## Zr8MnCu intermetallic in P-3m1
DFT (r2SCAN) results
magnetic moment: 0.00 μ_B/atom

## cesium copper fluoride CsCuF4 in I4/mcm
r²SCAN+U results
volume: 19.6 Å³ per atom

## thorium iron boride Th2Fe3B6 in Cmmm, spin polarization neglected
DFT (r2SCAN) results
volume: 11.3 Å³ per atom

## Sc2Zn3Ga3 intermetallic in Pmmm
DFT (r2SCAN) results
modulus of elasticity in shear: 62 GPa
Young's modulus: 150 GPa

## LaPd5 intermetallic in P6/mmm, (10-12) surface plane
DFT (r2SCAN) results
surface energy per unit area: 1.57 J m⁻²

## In2TeS4 in I4/m
DFT (r2SCAN) results
formation energy from the elements: -0.50 eV atom⁻¹

## bismuth gallium oxide BiGaO3 in R3c
hybrid DFT (HSE06) results
computed Eg^dir: 4.46 eV
computed electronic band gap Eg with SOC included: 3.84 eV

## Li2BaMg2Ge2 in R-3m, (01-12) surface
r²SCAN+rVV10 results
surface energy per unit area: 0.80 J m⁻²

## W8Cr in R-3
DFT (r2SCAN) results
ρ: 18.16 g/cm³
E_hull (compound itself excluded from the hull): 67 meV per atom
cohesive energy per atom: 7.40 eV atom⁻¹
total DOS at the Fermi energy: 0.42 per eV per atom

## BeP2 in C2/c, start: r²SCAN
GW (G0W0@r²SCAN) results
computed energy band gap: 1.79 eV

## cesium indium antimonide Cs2In2Sb3 in P21/c
r²SCAN+rVV10 results
magnetic moment: 0.00 μ_B/atom

## Mo2AgSbO8 in C2/m
r²SCAN+rVV10 results
formation energy from the elements: -1.73 eV atom⁻¹